First-principles data

Within r2SCAN+rVV10, a Ta_Pt center (site 1 of 2) in VPt3S8 (P-3m1) (on 1 of 9 sublattice sites) is found to have a substitution energy of -1.07 eV.
A Li_Au center in MgAu2Sn (P4/mmm) (on 1 of 16 sublattice sites) was studied in SevenNet-l3i5 (machine-learned potential) (remark: doubtful: it relaxed to a cell whose proportions differ from the given one's by over 8%), where its substitution energy equals -0.22 eV.
Within r2SCAN-L, Sb substituting for Sn (site 3 of 5) in SiSn (C2) (1 in 15) (remark: doubtful: it includes the strain energy of another functional's geometry) is found to have a substitution energy of 0.47 eV.
Hf substituting for Zr (14-fold site) in Zr5Si3 (Fmmm) (1 in 20) was studied in PET-MAD-S 1.6 (machine-learned potential), where its substitution energy equals 0.09 eV.
Ag substituting for Cu (8-fold site) in YCu3Ga2 (Cmmm) (1 in 18) was studied in OFR2 (remark: doubtful: it includes the strain energy of another functional's geometry), where its substitution energy equals 0.46 eV.
A Sc_Hf center in HfRu3C (Pm-3m) (on 1 of 8 sublattice sites) was studied in GGA-PBEsol, where its substitution energy equals 0.20 eV.
Within PET-MAD-S 1.6 (machine-learned potential), an As_Al center (site 2 of 2) in D022 TaAl3 (on 1 of 27 sublattice sites) is found to have a substitution energy of 0.89 eV.
A Ga_Si center (site 2 of 2) in SnSiGe2 (P-4m2) (on 1 of 6 sublattice sites) was studied in GAM (remark: doubtful: it includes the strain energy of another functional's geometry), where its substitution energy equals -0.05 eV.